Ba2Ag5Ge3 (space group P-4m2) was studied in r²SCAN, where its width of the hyperbolic region equals 0.00 eV and its average interband dielectric loss factor ε″ over the 800–2500 nm band equals 32.